{"compound": "a-Al₀.₆₉Si₀.₂₃Ca₀.₀₈O₁.₅₈", "method": "r2SCAN+rVV10", "remark": "a learned potential made the glass", "volumetric mass density [g/cm^3]": 2.953, "Young's modulus (Y) [GPa]": 117, "avg. CN of cations": 4.53, "mean bond length ⟨d⟩ [Å]": 1.836, "E_form [eV per atom]": -3.16}
{"compound": "a-Al₀.₆₇Si₀.₁₆Ba₀.₁₂Sr₀.₀₅O₁.₅", "method": "r2SCAN+rVV10", "remark": "a learned potential made the glass", "volumetric mass density [g/cm^3]": 3.399, "Young's modulus (Y) [GPa]": 96.7, "avg. CN of cations": 4.81, "mean bond length ⟨d⟩ [Å]": 2.027, "E_form [eV per atom]": -3.22}
{"compound": "a-Sn₀.₃₇Mg₀.₂₆In₀.₂₃Ga₀.₁₄O₁.₅₆", "method": "r2SCAN+rVV10", "remark": "a learned potential made the glass", "volumetric mass density [g/cm^3]": 5.751, "Young's modulus (Y) [GPa]": 121, "avg. CN of cations": 5.38, "mean bond length ⟨d⟩ [Å]": 2.058, "E_form [eV per atom]": -2.04}
{"compound": "amorphous silicon aluminum oxynitride (Al/(Si+Al) = 0.22, N/(N+O) = 0.55)", "method": "r2SCAN+rVV10", "remark": "a learned potential made the glass", "volumetric mass density [g/cm^3]": 2.879, "Young's modulus (Y) [GPa]": 178, "avg. CN of cations": 4.05, "mean bond length ⟨d⟩ [Å]": 1.736, "E_form [eV per atom]": -1.88}
{"compound": "amorphous silicon aluminum oxynitride (Al/(Si+Al) = 0.15, N/(N+O) = 0.5)", "method": "r2SCAN+rVV10", "remark": "a learned potential made the glass", "volumetric mass density [g/cm^3]": 2.811, "Young's modulus (Y) [GPa]": 166, "avg. CN of cations": 4.03, "mean bond length ⟨d⟩ [Å]": 1.717, "E_form [eV per atom]": -1.95}
{"compound": "a-Sn₀.₅Si₀.₂₈Ga₀.₂₂O₁.₈₉", "method": "r2SCAN+rVV10", "remark": "a learned potential made the glass", "volumetric mass density [g/cm^3]": 5.071, "Young's modulus (Y) [GPa]": 97.9, "avg. CN of cations": 5.01, "mean bond length ⟨d⟩ [Å]": 1.927, "E_form [eV per atom]": -2.09}
{"compound": "a-In₀.₁₂Ge₀.₃₈Te₀.₅", "method": "r2SCAN+rVV10", "remark": "a learned potential made the glass", "volumetric mass density [g/cm^3]": 5.639, "Young's modulus (Y) [GPa]": 31.0, "mean coordination number (MCN)": 3.14, "mean bond length ⟨d⟩ [Å]": 2.758, "E_form [eV per atom]": -0.0313}
{"compound": "a-Ta₀.₇₄Mg₀.₁₉Al₀.₀₇O₂.₁₅", "method": "r2SCAN+rVV10", "remark": "a learned potential made the glass", "volumetric mass density [g/cm^3]": 7.090, "Young's modulus (Y) [GPa]": 108, "avg. CN of cations": 5.53, "mean bond length ⟨d⟩ [Å]": 1.971, "E_form [eV per atom]": -3.05}
{"compound": "a-Al₀.₅₃Si₀.₄La₀.₀₇O₁.₇", "method": "a learned potential", "volumetric mass density [g/cm^3]": 2.884, "atom density [atoms/nm³]": 75.06, "cation coordination number (average)": 4.393}
{"compound": "a-Y₀.₅₂Sc₀.₃₉Ta₀.₀₉O₁.₅₉", "method": "r2SCAN+rVV10", "remark": "a learned potential made the glass", "volumetric mass density [g/cm^3]": 5.074, "Young's modulus (Y) [GPa]": 123, "avg. CN of cations": 6.11, "mean bond length ⟨d⟩ [Å]": 2.202, "E_form [eV per atom]": -3.74}
{"compound": "amorphous Zn33Ga30In23Al14 oxide", "method": "r2SCAN+rVV10", "remark": "a learned potential made the glass", "volumetric mass density [g/cm^3]": 5.357, "Young's modulus (Y) [GPa]": 98.4, "avg. CN of cations": 4.52, "mean bond length ⟨d⟩ [Å]": 1.973, "E_form [eV per atom]": -2.00}
{"compound": "a-Ge₀.₀₈Sb₀.₃₈Te₀.₅₄", "method": "r2SCAN+rVV10", "remark": "a learned potential made the glass", "volumetric mass density [g/cm^3]": 5.826, "Young's modulus (Y) [GPa]": 22.2, "mean coordination number (MCN)": 2.70, "mean bond length ⟨d⟩ [Å]": 2.859, "E_form [eV per atom]": 0.0270}